Mo-Mo contact between bcc (110) faces with interfacial H at 7.1 at/nm², bottom-to-top order, close-packed directions parallel by r²SCAN (remark: an idealized interface) -> net Bader charge per area of the H -3.9 e/nm²